Calculated properties

The band of the Si-O stretch of O bonded to Al and Si (mixed with the Al-O stretch of O bonded to Al and Si; one mode per cell) at the reacting site after the step Al-O-H* + HfCl4 → Al-O-HfCl3* + HCl (earlier: AlMe3 monomer binds at O-H and loses Me as CH4, then H2O replaces the grafted group's Me with OH, releasing CH4 (twice)) on α-cristobalite SiO2(101) with 4.9 single silanols per nm² (1.6 nm² cell) was studied in rev-vdW-DF2 (remark: the product may have lower forms), where its d_avg of the bonds involved in the stretching mode equals 1.599 Å.